DFT results

| compound | method | largest increase in H–F bond length [pm] |
|---|---|---|
| (HF)$_2$(HCl)(HBr)(H$_2$S) system | B3LYP-D3(BJ) | 4.28 |